the transition state for gas-phase ligand exchange between Ti(CH$_{3}$)Cl$_{3}$ and AlH$_{3}$ to give TiHCl$_{3}$ and AlH$_{2}$(CH$_{3}$) (step 1 of the 2-step path with 2S+1 = 1) was studied in ωB97X-D3(BJ), where its imaginary frequency ν‡ (absolute value) equals 211 cm-1, its bond length d_Ti–Al of the additional bond between the two reacting species equals 3.02 Å, its Mayer bond index of the additional Ti–Al bond joining the two reactants equals 0.22, its bond length d_Cl–Al of the additional bond between the two reacting species equals 2.99 Å, its Mayer bond index of the additional Cl–Al bond joining the two reactants equals 0.14 and its total Hirshfeld charge of the reactant 1 fragment equals -0.05 e.
the TS of the protolysis Ga(C$_{2}$H$_{5}$)$_{3}$(g) + HI(g) → Ga(C$_{2}$H$_{5}$)$_{2}$I(g) + C$_{2}$H$_{6}$(g) (on the singlet potential energy surface) was studied in ωB97X-D3(BJ), where its imaginary frequency ν‡ (absolute value) equals 590 cm-1 and its total Hirshfeld charge of the reactant 1 fragment equals 0.00 e.
the TS of the protolysis NiCl$_{2}$(g) + HCOOH(g) → Ni(HCOO)Cl(g) + HCl(g) (along the triplet reaction coordinate) was studied in ωB97X-D3(BJ), where its imaginary frequency ν‡ (absolute value) equals 435 cm-1, its total Hirshfeld charge of the reactant 1 fragment equals 0.05 e and its total spin population on the atoms of the first reactant equals 1.91.
Within ωB97X-D3(BJ), the transition state of the gas-phase ligand exchange Cu(dmap)2 + Si2H6 → CuH(dmap) + CH3N(CH3)CH2CH(CH3)OSiH2SiH3 (doublet path; dmap: 1-dimethylamino-2-propoxide) is found to have an imaginary frequency ν‡ (absolute value) of 74 cm-1, a bond length d_Cu–Si of the additional bond between the two reacting species of 2.83 Å, a Mayer bond index of the additional Cu–Si bond joining the two reactants of 0.16, a total Hirshfeld charge of the reactant 1 fragment of 0.33 e and a total spin population on the atoms of the first reactant of 0.97.
the transition-state structure for vapor-phase formation of MoO(OH)F$_{3}$ and SiF(OSiH$_{3}$)$_{3}$ from MoOF$_{4}$ and Si(OH)(OSiH$_{3}$)$_{3}$ (singlet path; second reactant: a molecular model of a lone silanol; surface modeled: silica) was studied in ωB97X-D3(BJ), where its imaginary frequency ν‡ (absolute value) equals 67 cm-1 and its total Hirshfeld charge of the reactant 1 fragment equals 0.06 e.
Within ωB97X-D3(BJ), the activated complex of the gas-phase reaction in which SiH$_{2}$Cl$_{2}$ silylates Ga(CH$_{3}$)$_{3}$ to yield Ga(SiHCl$_{2}$)(CH$_{3}$)$_{2}$ and CH$_{4}$ (on the singlet potential energy surface) is found to have an imaginary frequency ν‡ (absolute value) of 1360 cm-1, a bond length d_Ga–H of the additional bond between the two reacting species of 1.68 Å, a Mayer bond index of the additional Ga–H bond joining the two reactants of 0.26 and a total Hirshfeld charge of the reactant 1 fragment of 0.08 e.
the transition state of the gas-phase oxidative addition Pt(acac)2 + H2O → PtH(acac)2(OH) (singlet path; acac: acetylacetonate) was studied in ωB97X-D3(BJ), where its imaginary frequency ν‡ (absolute value) equals 1254 cm-1 and its total Hirshfeld charge of the reactant 1 fragment equals 0.07 e.
the TS of the oxidative addition W(CO)$_{5}$(g) + HCl(g) → WHCl(CO)$_{5}$(g) (on the singlet potential energy surface) was studied in ωB97X-D3(BJ), where its imaginary frequency ν‡ (absolute value) equals 864 cm-1 and its total Hirshfeld charge of the reactant 1 fragment equals 0.10 e.
the transition state of the gas-phase ligand exchange Ni(CH2CHCH2)Cp + Al(CH3)2Cl → NiCpCl + Al(CH2CHCH2)(CH3)2 (singlet path, step 1 of 2) was studied in ωB97X-D3(BJ) (remark: spin-contaminated), where its imaginary frequency ν‡ (absolute value) equals 114 cm-1, its bond length d_Ni–Al of the additional bond between the two reacting species equals 2.81 Å, its Mayer bond index of the additional Ni–Al bond joining the two reactants equals 0.12, its total Hirshfeld charge of the reactant 1 fragment equals 0.25 e and its magnitude of the net spin population on the first reactant's atoms equals 0.00.
Within ωB97X-D3(BJ), the transition-state structure for vapor-phase formation of Si(CH$_{3}$)$_{3}$(OC$_{6}$H$_{5}$) and HCl from SiCl(CH$_{3}$)$_{3}$ and C$_{6}$H$_{5}$OH (singlet path; second reactant: a molecular model of a phenolic hydroxyl; surface modeled: an oxidised carbon mask, or a resist) is found to have an imaginary frequency ν‡ (absolute value) of 174 cm-1 and a total Hirshfeld charge of the reactant 1 fragment of -0.18 e.
the transition state for gas-phase ligand exchange between Ir(CH$_{2}$CHCH$_{2}$)(CO)$_{3}$ and BH$_{3}$ to give IrH(CO)$_{3}$ and BH$_{2}$CH$_{2}$CHCH$_{2}$ (on the singlet potential energy surface) was studied in ωB97X-D3(BJ), where its imaginary frequency ν‡ (absolute value) equals 260 cm-1, its bond length d_Ir–B of the additional bond between the two reacting species equals 2.57 Å, its Mayer bond index of the additional Ir–B bond joining the two reactants equals 0.20 and its total Hirshfeld charge of the reactant 1 fragment equals 0.16 e.
Within ωB97X-D3(BJ), the transition state of the gas-phase oxidative addition Pt(CH3)2(cod) + Si2H6 → Pt(SiH3)2(CH3)2(cod) (singlet path; cod: 1,5-cyclooctadiene) is found to have an imaginary frequency ν‡ (absolute value) of 171 cm-1 and a total Hirshfeld charge of the reactant 1 fragment of 0.15 e.